Calculated properties

compound & space group & method & stiffness coefficient c$_{46}$ [GPa] \\
\hline
Ba3ScSb3 & P21/c & r²SCAN+rVV10 & 0.7 \\